{"compound": "amorphous phase of InGaZnO₄ (270 K/ps quench)", "system": "O atom (bonded to 2 In and 1 Ga; 2.59 Å from the defect) at interstitial H (charge -1; as a hydroxyl; nearest metals Ga at 2.4 Å, In at 2.5 Å, Zn at 2.5 Å, In at 2.8 Å and In at 2.8 Å)", "method": "r2SCAN", "remark": "such values missed their lab check; a learned potential made the glass; metals trap two of the electrons, and in HSE06 such forms are almost never as stable as charge +1; includes a lasting rearrangement of the glass", "quadrupole coupling C_Q of ¹⁷O [MHz]": 4.96, "field-gradient asymmetry η": 0.24}